Q: What does TASK give for an O vacancy with added NH near the interface of amorphous Al2O3 on amorphous InGaZnO4 (at a depth of 0.2 Å in amorphous InGaZnO4 from interface 1) (remark: one site in one model; the glass itself may hold the carrier; the passivant doesn't stay bonded at the defect; includes a wider rearrangement of the stack; an unsure charge correction; the same calculation in HSE06 missed its lab check)?
A: The trap energy ET − EV for the +6/+5 transition, with respect to the a-InGaZnO4 valence band is 0.52 eV.

Task: estimate the r²SCAN result for C on O's site near the interface of amorphous SiO2 on amorphous InGaZnO4 (model 2) (3.4 Å into the amorphous InGaZnO4 from interface 2) (remark: one site in one model; one charge is only metastable; the glass itself may hold the carrier; the same calculation in HSE06 missed its lab check).
Answer: trap energy ET − EV for the -1/-2 transition, with respect to the a-InGaZnO4 valence band 1.72 eV

Task: estimate the r²SCAN result for substitutional C on an O site near the amorphous HfO2/amorphous InGaZnO4 interface (at a depth of 6.7 Å in amorphous InGaZnO4 from interface 1) (remark: one site in one model; one charge is only metastable; the glass itself may hold the carrier; includes a wider rearrangement of the stack; an unsure charge correction; the same calculation in HSE06 missed its lab check).
Answer: trap energy ET − EV for the +6/+2 transition, with respect to the a-InGaZnO4 valence band 2.11 eV